- CHCHO* fragmentation step giving HCO* + CH* on an Ru(10-15) slab: harmonic transition-state theory on optB88-vdW//rev-vdW-DF2 (remark: the same calculation in rev-vdW-DF2 missed its lab check on barriers) log10 of the forward rate constant in s⁻¹ (200 °C) 5.2, log10 of the forward rate constant in s⁻¹ (300 °C) 6.5, log10 of the forward rate constant in s⁻¹ (400 °C) 7.5, log10 of the backward rate constant in s⁻¹ (300 °C, per site at unit coverages) 2.8
- surface reaction Mo(C6H6)2_ads → Mo(C6H6)_ads + C6H6_ads on Mo(110) with a H precoverage of 4.6 × 10¹⁴ atoms/cm², 1.75 nm² surface supercell: optB88-vdW//rev-vdW-DF2 (remark: the same calculation in rev-vdW-DF2 missed its lab check on clean surfaces' barriers; a lower path, on which other bonds change too, may exist; the path may rise further; any barrier to entering the layer is left out; only an estimate, as no saddle converged) energy of the transition state relative to the gas-phase reactant -0.68 eV